Within r2SCAN ΔSCF on r2SCAN+rVV10 geometries, a surface Mo atom (bonded to 10 Mo, and to I of the adsorbate; level with the adsorbate-free surface's top heavy atom; one of 3 alike) beside reacted HI (split into I (on Mo) and H (on Mo)) on clean (110) surface of molybdenum (coverage 0.89 per nm²) (remark: its lab check passed, but had no case like this; other products may be lower) is found to have a BE(Mo 3d5/2) relative to the Fermi edge with single-line experimental calibration of 227.68 eV, a XPS chemical shift of Mo 3d5/2 from the substrate component of -0.22 eV, an initial-state component of the Mo 3d5/2 binding energy shift with respect to the substrate line of -0.07 eV and a final-state relaxation term in BE(Mo 3d5/2) − BE(substrate Mo 3d5/2) of -0.15 eV.